With r2SCAN+rVV10, we obtain for cubic silver(I) hexafluorophosphate (space group Fm$\bar{3}$m) an E$_{form}$ of -2.42 eV per atom.
With RPBE, we obtain for a (0001) slab of TmCo6Si4 (space group P-6m2, No. 187) (slab: large) a RPBE ΔE$_{ads}$(*Cl) of -2.004 eV.
With DD-r2SCANH with spin-orbit coupling, we obtain for monoclinic W$_{4}$Ba$_{7}$O$_{19}$ (space group C2/m) a DD-r2SCANH minimum direct gap minus fundamental gap of 0.08 eV.
Calculations on tetragonal Rh$_{4}$Fe (space group I4/m) with r2SCAN yield a mean atomic volume of 13.5 Å^3/atom.